According to r2SCAN on r2SCAN+rVV10 geometries, a surface Mo atom (bonded to 10 Mo, and to N of the adsorbate; 0.1 Å above the adsorbate-free surface's top heavy atom) beside intact adsorbed pyridine on adsorbate-free Mo(110) (surface concentration Γ = 0.89 nm⁻²) has a Bader charge of Mo (ground state) of 0.37 e and a Bader charge of Mo (with the core hole, counting its charge) of -0.08 e.